DFT results

Within r2SCAN, monoclinic zinc diphosphide is found to have a phonon contribution to the Helmholtz free energy (T = 50 K) of 49 meV/atom, a phonon contribution to the Helmholtz free energy (T = 100 K) of 47 meV/atom, a phonon contribution to the Helmholtz free energy (T = 200 K) of 35 meV/atom, a phonon contribution to the Helmholtz free energy (T = 298 K) of 14 meV/atom, a phonon contribution to the Helmholtz free energy (T = 600 K) of -90 meV/atom and a phonon contribution to the Helmholtz free energy (T = 1000 K) of -286 meV/atom.
Within r2SCAN, barium bromate (Fdd2) is found to have a phonon contribution to the Helmholtz free energy (T = 50 K) of 59 meV/atom, a phonon contribution to the Helmholtz free energy (T = 100 K) of 55 meV/atom, a phonon contribution to the Helmholtz free energy (T = 200 K) of 36 meV/atom, a phonon contribution to the Helmholtz free energy (T = 298 K) of 10 meV/atom, a phonon contribution to the Helmholtz free energy (T = 600 K) of -107 meV/atom and a phonon contribution to the Helmholtz free energy (T = 1000 K) of -318 meV/atom.
Cs1 Fe1 Mo2 O8 (No. 147) was studied in r2SCAN+U, where its phonon contribution to the Helmholtz free energy (T = 50 K) equals 66 meV/atom, its phonon contribution to the Helmholtz free energy (T = 100 K) equals 63 meV/atom, its phonon contribution to the Helmholtz free energy (T = 200 K) equals 49 meV/atom, its phonon contribution to the Helmholtz free energy (T = 298 K) equals 27 meV/atom, its phonon contribution to the Helmholtz free energy (T = 600 K) equals -76 meV/atom and its phonon contribution to the Helmholtz free energy (T = 1000 K) equals -267 meV/atom.
Li2BeSiS4 (I-4) was studied in r2SCAN, where its phonon contribution to the Helmholtz free energy (T = 50 K) equals 60 meV/atom, its phonon contribution to the Helmholtz free energy (T = 100 K) equals 58 meV/atom, its phonon contribution to the Helmholtz free energy (T = 200 K) equals 49 meV/atom, its phonon contribution to the Helmholtz free energy (T = 298 K) equals 32 meV/atom, its phonon contribution to the Helmholtz free energy (T = 600 K) equals -58 meV/atom and its phonon contribution to the Helmholtz free energy (T = 1000 K) equals -233 meV/atom.
Within r2SCAN, Rb7NaSi8 (Pa-3) is found to have a phonon contribution to the Helmholtz free energy (T = 50 K) of 27 meV/atom, a phonon contribution to the Helmholtz free energy (T = 100 K) of 20 meV/atom, a phonon contribution to the Helmholtz free energy (T = 200 K) of -7 meV/atom, a phonon contribution to the Helmholtz free energy (T = 298 K) of -45 meV/atom, a phonon contribution to the Helmholtz free energy (T = 600 K) of -203 meV/atom and a phonon contribution to the Helmholtz free energy (T = 1000 K) of -473 meV/atom.
GdLu<sub>3</sub>S<sub>6</sub> (P2<sub>1</sub>/m) was studied in r2SCAN, where its phonon contribution to the Helmholtz free energy (T = 50 K) equals 34 meV/atom, its phonon contribution to the Helmholtz free energy (T = 100 K) equals 30 meV/atom, its phonon contribution to the Helmholtz free energy (T = 200 K) equals 13 meV/atom, its phonon contribution to the Helmholtz free energy (T = 298 K) equals -16 meV/atom, its phonon contribution to the Helmholtz free energy (T = 600 K) equals -145 meV/atom and its phonon contribution to the Helmholtz free energy (T = 1000 K) equals -376 meV/atom.
alpha-manganese(II) sulfate was studied in r2SCAN+U, where its phonon contribution to the Helmholtz free energy (T = 50 K) equals 90 meV/atom, its phonon contribution to the Helmholtz free energy (T = 100 K) equals 88 meV/atom, its phonon contribution to the Helmholtz free energy (T = 200 K) equals 79 meV/atom, its phonon contribution to the Helmholtz free energy (T = 298 K) equals 64 meV/atom, its phonon contribution to the Helmholtz free energy (T = 600 K) equals -15 meV/atom and its phonon contribution to the Helmholtz free energy (T = 1000 K) equals -172 meV/atom.
Within r2SCAN, SnO(SeO<sub>3</sub>) (Ima2) is found to have a phonon contribution to the Helmholtz free energy (T = 50 K) of 68 meV/atom, a phonon contribution to the Helmholtz free energy (T = 100 K) of 66 meV/atom, a phonon contribution to the Helmholtz free energy (T = 200 K) of 55 meV/atom, a phonon contribution to the Helmholtz free energy (T = 298 K) of 37 meV/atom, a phonon contribution to the Helmholtz free energy (T = 600 K) of -55 meV/atom and a phonon contribution to the Helmholtz free energy (T = 1000 K) of -231 meV/atom.